formula  symmetry  theory  near-Fermi-level density of states (DOS, window half-width ≈ 0.4 eV) [states/eV per atom]  DOS spin polarization near E_F [%]  maximum site-projected spin moment [μB]  enthalpy of mixing ΔH_mix from the Cmmm end members Co5Cu7 and Pt5Cu7 [meV/atom]
CoPt4Cu7  P2/m  r2SCAN  0.478  -13.47  2.182  -45.64